1. Sc2CF2 (space group R-3m): r2SCAN+rVV10 B/G 1.56, longitudinal sound velocity 5.75 km s⁻¹, shear wave velocity 3.38 km s⁻¹, Debye velocity 3.74 km s⁻¹, ΘD 474 K, κ_min 1.3 W/m-K
2. orthorhombic Mo₂Ca₃Ba₃N₈ (space group No. 19): r²SCAN B/G 2.12, longitudinal sound velocity 4.81 km s⁻¹, shear wave velocity 2.59 km s⁻¹, Debye velocity 2.89 km s⁻¹, ΘD 327 K, κ_min 0.80 W/m-K
3. monoclinic Pt₄Rh₃Ni₂ (space group No. 12): r²SCAN (remark: metallic, and in good metals electrons carry most of the heat) B/G 2.29, longitudinal sound velocity 4.87 km s⁻¹, shear wave velocity 2.56 km s⁻¹, Debye velocity 2.86 km s⁻¹, ΘD 354 K, κ_min 0.96 W/m-K
4. orthorhombic K₂SrCuN₆O₁₂ (space group No. 69): r²SCAN B/G 2.50, longitudinal sound velocity 4.32 km s⁻¹, shear wave velocity 2.21 km s⁻¹, Debye velocity 2.48 km s⁻¹, ΘD 311 K, κ_min 0.86 W/m-K
5. hexagonal Ti₃MnO₈ (space group No. 186): r2SCAN+U B/G 1.89, longitudinal sound velocity 7.88 km s⁻¹, shear wave velocity 4.38 km s⁻¹, Debye velocity 4.88 km s⁻¹, ΘD 654 K, κ_min 1.9 W/m-K
6. rhombohedral SmNaS₂ (space group No. 166): r²SCAN B/G 1.51, longitudinal sound velocity 4.60 km s⁻¹, shear wave velocity 2.73 km s⁻¹, Debye velocity 3.02 km s⁻¹, ΘD 313 K, κ_min 0.68 W/m-K
7. rhombohedral RhPdF₆ (space group No. 148): r²SCAN B/G 2.04, longitudinal sound velocity 4.06 km s⁻¹, shear wave velocity 2.21 km s⁻¹, Debye velocity 2.46 km s⁻¹, ΘD 318 K, κ_min 0.89 W/m-K
8. tetragonal Ca₂C (space group No. 123): r²SCAN (remark: metallic, and in good metals electrons carry most of the heat) B/G 1.53, longitudinal sound velocity 5.46 km s⁻¹, shear wave velocity 3.22 km s⁻¹, Debye velocity 3.57 km s⁻¹, ΘD 349 K, κ_min 0.71 W/m-K
9. CuAuSi2 (space group P2/m): r²SCAN (remark: metallic, and in good metals electrons carry most of the heat) B/G 2.27, longitudinal sound velocity 4.54 km s⁻¹, shear wave velocity 2.39 km s⁻¹, Debye velocity 2.67 km s⁻¹, ΘD 308 K, κ_min 0.78 W/m-K
10. triclinic C₁₀H₈CuN₂O₆V₂ (space group No. 2): r2SCAN+rVV10 B/G 2.09, longitudinal sound velocity 4.32 km s⁻¹, shear wave velocity 2.33 km s⁻¹, Debye velocity 2.60 km s⁻¹, ΘD 356 K, κ_min 1.1 W/m-K
11. monoclinic La₂P₃N₇ (space group No. 15): r²SCAN B/G 1.81, longitudinal sound velocity 7.47 km s⁻¹, shear wave velocity 4.21 km s⁻¹, Debye velocity 4.69 km s⁻¹, ΘD 603 K, κ_min 1.7 W/m-K
12. tetragonal Fe₂Sm₂O₃Se₂ (space group No. 139): r²SCAN B/G 1.97, longitudinal sound velocity 4.71 km s⁻¹, shear wave velocity 2.59 km s⁻¹, Debye velocity 2.89 km s⁻¹, ΘD 338 K, κ_min 0.85 W/m-K
13. monoclinic In₂Ba₇Se₆F₈ (space group No. 12): r²SCAN B/G 2.12, longitudinal sound velocity 3.56 km s⁻¹, shear wave velocity 1.92 km s⁻¹, Debye velocity 2.14 km s⁻¹, ΘD 220 K, κ_min 0.49 W/m-K
14. orthorhombic FeB (space group No. 63): r²SCAN (remark: metallic, and in good metals electrons carry most of the heat) B/G 1.43, longitudinal sound velocity 8.49 km s⁻¹, shear wave velocity 5.11 km s⁻¹, Debye velocity 5.65 km s⁻¹, ΘD 839 K, κ_min 2.6 W/m-K
15. cubic Au₂Pd₆B (space group No. 225): r²SCAN (remark: metallic, and in good metals electrons carry most of the heat) B/G 4.10, longitudinal sound velocity 4.19 km s⁻¹, shear wave velocity 1.80 km s⁻¹, Debye velocity 2.03 km s⁻¹, ΘD 247 K, κ_min 0.72 W/m-K
16. cubic Cr₄AlLiTe₈ (space group No. 216): r2SCAN+rVV10 B/G 2.15, longitudinal sound velocity 3.83 km s⁻¹, shear wave velocity 2.05 km s⁻¹, Debye velocity 2.29 km s⁻¹, ΘD 229 K, κ_min 0.50 W/m-K
17. cubic Ca₃SrF₈ (space group No. 221): r²SCAN B/G 2.08, longitudinal sound velocity 6.29 km s⁻¹, shear wave velocity 3.40 km s⁻¹, Debye velocity 3.79 km s⁻¹, ΘD 468 K, κ_min 1.2 W/m-K
18. monoclinic AuPO₄ (space group No. 15): r²SCAN B/G 1.77, longitudinal sound velocity 3.18 km s⁻¹, shear wave velocity 1.80 km s⁻¹, Debye velocity 2.00 km s⁻¹, ΘD 246 K, κ_min 0.64 W/m-K
19. orthorhombic AlSc₅ (space group No. 65): r²SCAN (remark: metallic, and in good metals electrons carry most of the heat) B/G 1.51, longitudinal sound velocity 6.22 km s⁻¹, shear wave velocity 3.69 km s⁻¹, Debye velocity 4.09 km s⁻¹, ΘD 428 K, κ_min 0.94 W/m-K
20. tetragonal InMg₇ (space group No. 139): r²SCAN (remark: metallic, and in good metals electrons carry most of the heat) B/G 1.78, longitudinal sound velocity 5.27 km s⁻¹, shear wave velocity 2.99 km s⁻¹, Debye velocity 3.32 km s⁻¹, ΘD 350 K, κ_min 0.79 W/m-K
21. monoclinic WCa₃O₆ (space group No. 12): r²SCAN B/G 2.25, longitudinal sound velocity 6.38 km s⁻¹, shear wave velocity 3.37 km s⁻¹, Debye velocity 3.77 km s⁻¹, ΘD 476 K, κ_min 1.3 W/m-K
22. hexagonal InNb₄C₂N (space group No. 187): r²SCAN (remark: metallic, and in good metals electrons carry most of the heat) B/G 1.69, longitudinal sound velocity 6.84 km s⁻¹, shear wave velocity 3.94 km s⁻¹, Debye velocity 4.37 km s⁻¹, ΘD 546 K, κ_min 1.4 W/m-K
23. tetragonal Ga₃Cu₃SiSe₈ (space group No. 81): r²SCAN B/G 1.91, longitudinal sound velocity 4.34 km s⁻¹, shear wave velocity 2.41 km s⁻¹, Debye velocity 2.68 km s⁻¹, ΘD 283 K, κ_min 0.64 W/m-K
24. Li4Ba3Sn8 (space group C2/m): r²SCAN (remark: metallic, and in good metals electrons carry most of the heat) B/G 1.48, longitudinal sound velocity 3.41 km s⁻¹, shear wave velocity 2.04 km s⁻¹, Debye velocity 2.25 km s⁻¹, ΘD 219 K, κ_min 0.45 W/m-K